| Formula | Case | Method | Remark | net number of Mo atoms deposited per unit area per cycle at 400 °C [atoms/nm²] |
|---|---|---|---|---|
| thermal ALD of Mo on Mo(110) from MoI4, then SiH4 | doses: 10 Pa for 2 s then 100 Pa for 10 s, with 5 s purges | a mean-field microkinetic model on rev-vdW-DF2 (worse than guessing on published processes) | this model missed its lab check; by-products leave only because the model's crowding weakens their binding; unlimited, CVD-like growth from an endless supply of gas; the outcome rests on a by-product's vapour pressure, which is very unsure | 98 |